Calculated properties

O vacancy with 2 added H atoms near the amorphous ZrO2/amorphous Al2O3 interface, 0.1 Å deep in a-Al2O3, measured from interface 1 | HISS (remark: one site in one model; not checked against measurements) | Eb relative to 2 free H atoms (positive if bound), EF at the CBM of a-ZrO2: 5.50 eV